DFT results

* Sr2FeAlO6 (Fm-3m): r²SCAN+U L* 65, redness (a*) -3, yellowness (b*) 8, CIELAB chroma C* 9
* Zr-Ti-Mn compound ZrTi4Mn (C2/m): r²SCAN C44 53.9 GPa, C55 60.2 GPa, C66 67.1 GPa, C15 7.5 GPa, C25 -9.2 GPa, C35 -3.6 GPa
* Y6ZnSi2S14 (P3): r²SCAN Si–S nearest-neighbor distance 2.10 angstrom, Zn–S nearest-neighbor distance 2.49 angstrom, Y–S nearest-neighbor distance 2.72 angstrom
* palladium lead antimonide (Pd5PbSb) (P4/mmm): r²SCAN occupation n_4d per Pd atom 9.4, occupied Pd 4d band centre relative to EF -3.20 eV, occupation n_6s per Pb atom 1.6, occupied Pb 6s band centre relative to EF -9.22 eV, occupation n_6p per Pb atom 2.5, occupied Pb 6p band centre relative to EF -4.05 eV
* magnesium zinc bromide (MgZn2Br6) (C2/c): r²SCAN+rVV10 abs(CQ) for Zn 6.30 MHz, highest nuclear quadrupole resonance frequency of zinc 1.88 MHz
* Ca-Mn-Pt-Ga compound Ca2MnPt4Ga3 (P-4m2): r²SCAN N(EF) including spin-orbit coupling 0.36 per eV per atom
* C8H14O6 (P2_1): r²SCAN+rVV10 electron m* at 6° relative to [10−1] 0.94 m0, effective mass of conduction electrons along a direction inclined 24° to the reciprocal lattice vector a* 1.8 m0, me* along b 1.9 m0
* strontium tin chloride (SrSnCl4) (I-4m2): r²SCAN+rVV10 shifted to the HSE06 gap refractive index n (λ → ∞) 1.92, high-frequency relative permittivity 3.67, RI at 589 nm 2.06, Δn(λ → ∞) 0.139, Δn(589 nm) 0.267, optical absorption edge at 1 μm⁻¹ (direct transitions only) 2.72 eV
* Zr-Au-Sn compound Zr6AuSn (Pm-3): r²SCAN formation energy per atom -0.4 eV atom⁻¹
* barium bismuth zinc oxide (Ba2BiZnO6) (Fm-3m): r²SCAN Drude plasma frequency 2.33 eV, root-mean-square Fermi velocity 2.34 ×10⁵ m/s, ρλ 23.4 ×10⁻¹⁶ Ω m², spin polarisation of the current -94 %
* lanthanum molybdenum nitride (La2Mo2N5) (P4/mmm): r²SCAN position of the reflectivity dip 700 nm, reflectance at the dip 35 %
* Eu2TeBr2 (R-3m), Eu-151 Moessbauer spectrometry: r²SCAN+rVV10 isomer shift at Eu nuclei (EuF3 standard) -12.9 mm/s, e²qQ for Eu 3.81 mm/s, Vzz at the Eu nucleus 3.03 ×10²¹ V/m², ηQ(Eu) 0.00
* calcium manganese nickel germanide (Ca2MnNi3Ge4) (P-4m2): r²SCAN mean Bader basin volume V_Bader of Ca 13.1 Å^3, mean Bader basin volume V_Bader of Mn 14.0 Å^3, mean Bader basin volume V_Bader of Ni 15.7 Å^3, mean Bader basin volume V_Bader of Ge 19.9 Å^3
* monoclinic TlGaS2 (C2/c): r²SCAN+rVV10 mean Bader basin volume V_Bader of Tl 29.4 Å^3, mean Bader basin volume V_Bader of Ga 12.2 Å^3, mean Bader basin volume V_Bader of S 28.4 Å^3
* neptunium plutonium oxide (NpPuO4) (R-3m): HSE06 calculated electronic band gap 2.3 eV
* BeSb2 (C2/c), 121Sb Mössbauer spectrum: r²SCAN+rVV10 average isomer shift relative to InSb 0.15 mm/s
* Y8Ge5Te (I-4): r²SCAN μ0M 0.065 T, spin polarization at the Fermi level 71 %
* cesium thallium cobalt bromide (CsTlCo2Br6) (C2/c): r²SCAN+U+rVV10 formation energy per atom -1.0 eV atom⁻¹
* Pd4Cu5As (C2/m): r²SCAN unscreened intraband plasma energy 4.72 eV, minimum unscreened plasma energy over polarizations 3.56 eV, localised surface plasmon Q factor (−ε1/ε2) for 633 nm light 0.49, total solar absorptance of an opaque surface 35 %, light transmittance τv of a 10 nm layer 27 %, width of the photon-energy range with hyperbolic dispersion 0.00 eV
* Sr-In compound Sr8In (I4/mmm): r²SCAN imaginary part of the dielectric constant due to interband transitions at 3 eV 3.6, imaginary part of the dielectric constant due to interband transitions at 5 eV 1.6
* Ag2GeTeO6 (R3): r²SCAN C11 223 GPa, C12 110 GPa, C13 68.5 GPa, C33 149 GPa, C44 0.5 GPa, C14 5.7 GPa
* CaZrV2O8 (I-4m2): r²SCAN band-gap shift per unit pressure 6.8 meV/GPa, calculated band-gap deformation potential dE_g/d ln V -0.98 eV, calculated direct-gap volume deformation potential aV -0.92 eV, bulk modulus 145 GPa
* C9H6S2 (P-1): HSE06 calculated lowest direct bandgap 2.48 eV, calculated SOC-corrected band gap 2.48 eV
* potassium thallium lead selenide (KTlPbSe2) (C2/m): HSE06 calculated lowest direct bandgap 1.40 eV, calculated SOC-corrected band gap 1.00 eV, calculated min. direct gap (incl. SOC) 1.25 eV
* Ba2CePoO6 (R-3): HSE06 calculated electronic band gap 2.8 eV
* lithium platinum scandium oxide (Li3PtSc3O8) (R-3m): r²SCAN formation energy per atom -2.7 eV atom⁻¹
* Pd-Au-In compound Pd5Au4In (P4/mmm): r²SCAN Pd 4d projected DOS at the Fermi level (states/eV per Pd atom) 0.28, Au 5d projected DOS at the Fermi level (states/eV per Au atom) 0.13, In 5s projected DOS at the Fermi level (states/eV per In atom) 0.052, In 5p projected DOS at the Fermi level (states/eV per In atom) 0.27
* MnRuAs (Pnma): r²SCAN Vzz at the Mn nucleus -1.51 ×10²¹ V/m², ηQ(Mn) 0.52, abs(CQ) for Mn 12.1 MHz, highest nuclear quadrupole resonance frequency of manganese 3.46 MHz, Vzz at the Ru nucleus -3.06 ×10²¹ V/m², ηQ(Ru) 0.59
* Sr4Pt2Al3 (C2/m): r²SCAN occupation n_5d per Pt atom 9.2, occupied Pt 5d band centre relative to EF -3.64 eV, occupation n_3p per Al atom 2.6, occupied Al 3p band centre relative to EF -2.43 eV
* Hf-Rh-Ga compound HfRh3Ga2 (P-3m1): r²SCAN Hf 5d projected DOS at the Fermi level (states/eV per Hf atom) 0.51, Rh 4d projected DOS at the Fermi level (states/eV per Rh atom) 0.90, Ga 4s projected DOS at the Fermi level (states/eV per Ga atom) 0.020, Ga 4p projected DOS at the Fermi level (states/eV per Ga atom) 0.40
* barium gold aluminum germanide (BaAuAlGe2) (I4mm): r²SCAN occupation n_5p per Ba atom 6.0, occupied Ba 5p band centre relative to EF -13.42 eV, occupation n_5d per Au atom 9.6, occupied Au 5d band centre relative to EF -5.05 eV, occupation n_3p per Al atom 2.3, occupied Al 3p band centre relative to EF -3.60 eV
* Mg-Au-Sn compound Mg2Au2Sn (P4/mbm): r²SCAN elastic shear modulus 24.4 GPa, E-modulus 66.6 GPa, Poisson's ratio 0.36, density ρ 9.56 g/cc, bulk modulus 80.3 GPa, universal anisotropy 0.90